First-principles data

We ran DFT-LDA on CuBiNCl [R3m] and found that its formation energy is 0.10 eV/atom. We ran GGA-PBE on the strontium magnesium tantalum nitride SrMgTa$_2$N$_4$ [I$\bar{4}$m2] and found that its formation energy is -0.73 eV/atom. When In$_2$Al$_3$NP$_4$ [R3m] is calculated with BLYP (remark: doubtful: it includes the strain energy of another functional's geometry), the formation energy is -0.49 eV/atom. When La2CoAlO6 [P4/mmm] is calculated with GGA-PBEsol, the formation energy is -2.89 eV/atom. When the Ca-V-Bi compound Ca$_5$V$_2$Bi$_6$ [Pbam] is calculated with GGA-PBE, the formation energy is -0.40 eV/atom. We ran GGA-PBEsol on the gallium aluminum phosphide Ga$_5$AlP$_6$ [R3] and found that its formation energy is -0.42 eV/atom. When the barium cobalt tin sulfide BaCoSnS$_4$ [I$\bar{4}$] is calculated with SevenNet-0 (machine-learned potential), the formation energy is -0.83 eV/atom. We ran GGA-PBEsol on the titanium platinum silicide Ti$_3$PtSi$_4$ [Pm] and found that its formation energy is -0.65 eV/atom.